{"formula": "hexagonal VRu3", "sg": "No. 194", "case": "+5.4% [0001]/[11-20] shear strain", "xc": "MS1", "theoretical band gap [eV]": 0.0}
{"formula": "tetragonal ordered Cd0.5Hg0.5MnS2", "sg": "No. 121", "xc": "MACE-MPA-0 (machine-learned potential)", "elastic constant C44 [GPa]": 19.32, "VRH Poisson's ratio": 0.379, "vL (polycrystal) [km s⁻¹]": 3.802, "polycrystalline shear wave velocity [km s⁻¹]": 1.679, "θD from elastic constants [K]": 195.4}
{"formula": "orthorhombic NaMg3CdP3", "sg": "No. 25", "xc": "PBEsol", "harmonic mean of the directional hole effective masses [m0]": 0.411}
{"formula": "cubic TiAl3", "observed": "a = 4.001 Å (metastable L1_2, AuCu3 type, made by mechanical alloying); TiAl3 (I4/mmm): density = 3.4 g/cm³", "xc": "r2SCAN", "lattice constant a [Å]": 3.956, "volumetric mass density [g/cm3]": 3.455, "mean nearest-neighbour distance [Å]": 2.797}
{"formula": "monoclinic InLu5N6", "sg": "No. 12", "xc": "PBEsol", "softest optical mode frequency at q = 0 (negative if unstable) [cm⁻¹]": 94.58}
{"formula": "trigonal RuCu2Al3", "sg": "No. 164", "xc": "SevenNet-l3i5 (machine-learned potential)", "elastic constant C44 [GPa]": 32.33, "VRH Poisson's ratio": 0.385, "vL (polycrystal) [km s⁻¹]": 5.548, "polycrystalline shear wave velocity [km s⁻¹]": 2.399, "θD from elastic constants [K]": 340.6}
{"formula": "cubic Sr", "sg": "No. 229", "case": "ε_biax = -1.5% in the (111) plane", "observed": "unstrained Sr (γ, bcc, Im-3m): a = 4.84 Å (above 605 C), density = 2.52 g/cm³ (high-temperature phase, actual measurement temperature unclear)", "xc": "r2SCAN", "lattice constant a [Å]": 4.769, "volumetric mass density [g/cm3]": 2.683, "mean nearest-neighbour distance [Å]": 4.113, "minimum first-shell distance around Sr [Å]": 4.113, "longest center-to-vertex distance in the Sr coordination polyhedron [Å]": 4.182, "out-of-plane strain normal to (111) [%]": 0.357}
{"formula": "Ti2Co2SiGe", "sg": "Pm", "case": "Pm order with 58% unlike pairs", "xc": "r2SCAN", "density of electronic states g(E) within roughly 0.4 eV on either side of the Fermi level [states/eV per atom]": 0.707, "total energy minus that of the Pmc21 configuration in which 25% of pairs are unlike [meV atom⁻¹]": -0.374}
{"formula": "tetragonal ordered Hf0.5Zr0.5TiCrRu", "sg": "No. 115", "xc": "r2SCAN", "remark": "doubtful", "formation energy per atom [eV per atom]": -0.3}
{"formula": "tetragonal Ca2LaInSi", "sg": "No. 107", "case": "ε_biax = -1.5% in the (001) plane", "xc": "HSE06", "theoretical band gap [eV]": 0.0}
{"formula": "tetragonal K2TlNbO4", "sg": "No. 121", "xc": "evGW@r²SCAN", "theoretical band gap [eV]": 5.9}
{"formula": "tetragonal FeSbO4", "sg": "No. 88", "case": "under 6 GPa", "xc": "HSE06", "theoretical band gap [eV]": 2.9}
{"formula": "monoclinic FeNi8Cu2", "sg": "No. 12", "xc": "MACE-MPA-0 (machine-learned potential)", "bulk modulus [GPa]": 181}
{"formula": "Pb2CdS3", "sg": "I4/mmm", "xc": "r2SCAN", "theoretical band gap [eV]": 0.5}
{"formula": "trigonal MnFe", "sg": "No. 164", "xc": "LDA", "remark": "doubtful: it includes the strain energy of another functional's geometry", "formation energy per atom [eV per atom]": 0.1}
{"formula": "PbGeTeO6", "sg": "P-6c2", "case": "on the lattice of BaGeTeO6", "xc": "MN12-SX", "theoretical direct gap Eg,dir [eV]": 4.407}
{"formula": "rhombohedral InBi2Se4", "sg": "No. 166", "xc": "r²SCAN+rVV10", "density of electronic states g(E) within roughly 0.2 eV on either side of the Fermi level [states/eV per atom]": 0.619, "G_Hill [GPa]": 13.13, "VRH Young's modulus [GPa]": 35.19, "elastic constant C11 [GPa]": 60.99, "elastic constant C12 [GPa]": 32.30, "elastic constant C13 [GPa]": 27.45}
{"formula": "trigonal Ag2Cr2TiSe6", "sg": "No. 162", "xc": "PBEsol", "volume per atom [Å³/atom]": 20}
{"formula": "triclinic Li2ZnBr2I2", "sg": "No. 1", "xc": "SG4", "volume per atom [Å³/atom]": 31}
{"formula": "orthorhombic ordered Hf1.5Ti0.5CrSi2", "sg": "No. 38", "xc": "r²SCAN+SOC", "theoretical band gap [eV]": 0.0}
{"formula": "rhombohedral RbUF6", "sg": "No. 148", "xc": "SevenNet-0 (machine-learned potential)", "elastic constant C44 [GPa]": 3.66, "VRH Poisson's ratio": 0.291, "vL (polycrystal) [km s⁻¹]": 2.087, "polycrystalline shear wave velocity [km s⁻¹]": 1.132, "θD from elastic constants [K]": 140.3}
{"formula": "tetragonal ScAuPd", "sg": "No. 123", "xc": "PBEsol", "remark": "without LO-TO splitting", "highest Γ-point phonon frequency [cm⁻¹]": 235}
{"formula": "ZrCrSb", "sg": "Pnma", "xc": "r2SCAN", "maximum local spin moment [μB]": 3.441}
{"formula": "tetragonal In5AlP2As4", "sg": "No. 99", "case": "+1% strain applied along the [110] axis", "xc": "WC", "density of electronic states g(E) within roughly 0.4 eV on either side of the Fermi level [states/eV per atom]": 0.457}
{"formula": "orthorhombic IrF4", "sg": "No. 43", "case": "under 7.5 GPa", "xc": "HSE06", "net spin moment [Bohr magnetons per atom]": 0.2}
{"formula": "Na2AuCoO4", "sg": "Pm", "case": "at 6 GPa", "xc": "HSE06", "net spin moment [Bohr magnetons per atom]": 0.0}
{"formula": "NbWGaC", "sg": "Pm", "xc": "r2SCAN", "volumetric mass density [g/cm3]": 10.84, "mean nearest-neighbour distance [Å]": 2.289, "lattice constant a [Å]": 5.329, "b [Å]": 3.083, "c [Å]": 6.916, "conventional unit cell angle β [deg]": 104.8}
{"formula": "tetragonal Hf5Fe4Ge", "sg": "No. 123", "xc": "MACE-MPA-0 (machine-learned potential)", "remark": "doubtful: the cell is unstable against strain in DFT", "G_Hill [GPa]": 28.06, "VRH Young's modulus [GPa]": 78.16, "elastic constant C11 [GPa]": 220.2, "elastic constant C12 [GPa]": 67.11, "elastic constant C13 [GPa]": 100.5, "elastic constant C33 [GPa]": 134.5}
{"formula": "HfNiGa", "sg": "P-62m", "case": "+3% uniaxial strain along [0001]", "xc": "PBEsol", "volume per atom [Å³/atom]": 15}
{"formula": "CSe2", "sg": "P42/mnm", "case": "at 4 GPa", "xc": "LDA", "theoretical direct gap Eg,dir [eV]": 1.532}
{"formula": "monoclinic Rb2TeBr2Cl2I2", "sg": "No. 12", "case": "-3% strain applied along the [010] axis", "xc": "r2SCAN", "volume per atom [Å³/atom]": 37}
{"formula": "monoclinic ordered RbK0.5Na0.5CuAs", "sg": "No. 6", "xc": "r2SCAN", "volume per atom [Å³/atom]": 28}